| Compound | Case | Method | Remark | Result |
|---|---|---|---|---|
| gas-phase reaction GaEt3(SMe2) → GaEt3 + Me2S | - | PBE0-D3(BJ) | this method missed its lab check | bond dissociation energy at 298 K (as an enthalpy) 59.4 kJ/mol; molar reaction entropy Δ_rS_m at 298 K and 1 bar 165 J/(mol K) |
| gas-phase reaction Ga(hmds)3 → Ga(hmds)2 + hmds | hmds: bis(trimethylsilyl)amido | ωB97M(2)//PBE0-D3(BJ) | not checked against measurements | bond dissociation energy at 298 K (as an enthalpy) 398.9 kJ/mol |
| gas-phase reaction Cu(nacnac)(thf) → Cu(nacnac) + THF | nacnac: N,N'-dimethyl-2,4-pentanediiminato, thf: tetrahydrofuran | PBE0-D3(BJ) | this method missed its lab check | bond dissociation energy at 298 K (as an enthalpy) 42.3 kJ/mol; molar reaction entropy Δ_rS_m at 298 K and 1 bar 155 J/(mol K) |
| gas-phase reaction Rh(allyl)(CO)2 → Rh(allyl)(CO) + CO | - | r²SCAN-D4//PBE0-D3(BJ) | not checked against measurements | bond dissociation energy at 298 K (as an enthalpy) 212.9 kJ/mol |
| gas-phase reaction SiH3(SiMe3) → SiH3 + SiMe3 | - | CCSD(T)//PBE0-D3(BJ) | - | bond dissociation energy at 298 K (as an enthalpy) 325.8 kJ/mol |
| gas-phase reaction Fe(CO)4(NCMe) → Fe(CO)4 + MeCN | NCMe: acetonitrile | PBE0-D3(BJ) | this method missed its lab check; a ground state's spin is unsure | bond dissociation energy at 298 K (as an enthalpy) 92.3 kJ/mol; molar reaction entropy Δ_rS_m at 298 K and 1 bar 173 J/(mol K) |
| the gas-phase reaction MgClI → MgCl + I | - | r²SCAN-D4//PBE0-D3(BJ) | not checked against measurements | bond dissociation energy at 298 K (as an enthalpy) 321.0 kJ/mol |
| gas-phase reaction Al(OiPr)3 → Al(OiPr)2 + OiPr | - | PBE0-D3(BJ) | not checked against measurements | bond dissociation energy at 298 K (as an enthalpy) 459.5 kJ/mol; molar reaction entropy Δ_rS_m at 298 K and 1 bar 213 J/(mol K) |
| the gas-phase reaction TaO(NEt2)3 → TaO(NEt2)2 + NEt2 | - | ωB97M-V//PBE0-D3(BJ) | not checked against measurements | bond dissociation energy at 298 K (as an enthalpy) 382.3 kJ/mol; ΔG_rxn at 298 K and 1 bar 318 kJ/mol; ΔG_rxn at 500 K and 1 bar 273 kJ/mol; ΔG_rxn at 700 K and 1 bar 228 kJ/mol |
| the gas-phase reaction Hf(NMe2)3(OiPr) → Hf(NMe2)3 + OiPr | - | CCSD(T)//PBE0-D3(BJ) | not checked against measurements | bond dissociation energy at 298 K (as an enthalpy) 525.1 kJ/mol |
| the gas-phase reaction Cu(acac)(PEt3) → Cu(acac) + PEt3 | acac: acetylacetonato | ωB97M(2)//PBE0-D3(BJ) | this method missed its lab check | bond dissociation energy at 298 K (as an enthalpy) 198.5 kJ/mol |
| the gas-phase reaction TiCl3(Me-amd) → TiCl2(Me-amd) + Cl | Me-amd: N,N'-dimethylacetamidinato | ωB97M(2)//PBE0-D3(BJ) | - | bond dissociation energy at 298 K (as an enthalpy) 332.4 kJ/mol |